{"formula": "Si(100)-(2×1), with one OH and one H on each dimer, and every OH on the same side of the row", "case": "etch step (*Si)2(*SiH)Si(OH) + HF(g) + H2O(g) → (*Si)2(*SiH)SiF + H2O(g) + H2O(g) (HF replacing OH, with H2O as the proton's relay), 1.18 nm² cell", "xc": "transition-state theory on r2SCAN+rVV10", "remark": "this method missed its lab check on barriers; a higher saddle may lie on the way; the products lie above the transition state", "log10 of the rate constant of crossing the barrier in s⁻¹ (from the adsorbed state, 25 °C)": -0.2, "log10 of the rate constant of crossing the barrier in s⁻¹ (from the adsorbed state, 250 °C)": 4.8, "log10 of the rate constant of crossing the barrier in s⁻¹ (from the adsorbed state, 600 °C)": 7.3}
{"formula": "α-cristobalite SiO2(101) with 4.9 single silanols per nm²", "case": "reaction O-TaCl4* + Si2H6 → O-TaHCl3* + SiH2(SiH3)Cl (ligand swap with a co-reactant; following O-H* + TaCl5 → O-TaCl4* + HCl; the grafted Ta is bonded to one O and one OH of the surface), 1.63 nm² cell", "xc": "transition-state theory on rev-vdW-DF2//r2SCAN+rVV10", "remark": "not checked against measurements", "log10 of the rate constant of crossing the barrier in s⁻¹ (from the adsorbed state, 300 °C)": 2.7, "log10 of the rate constant of crossing the barrier in s⁻¹ (from the adsorbed state, 400 °C)": 4.0}
{"formula": "otherwise hydrogen-covered (110) surface of silicon", "case": "reaction Si2H5* + H* → SiH2* + SiH4(g) (elimination from an adsorbed fragment; the group's SiH3 leaves with the other site's H, and its Si atom bonds to that site) at two bonded surface atoms (Ge-Si2H5 and Ge-H), in-plane supercell area of 1.25 nm²", "xc": "transition-state theory on RPBE//r2SCAN+rVV10", "remark": "not checked against measurements; a lower path may exist", "log10 of the rate constant of crossing the barrier in s⁻¹ (400 °C)": -4.7, "log10 of the rate constant of crossing the barrier in s⁻¹ (600 °C)": -0.4, "log10 of the rate constant of crossing the barrier in s⁻¹ (800 °C)": 2.3, "log10 of the rate constant of crossing the barrier in s⁻¹ (1000 °C)": 4.2}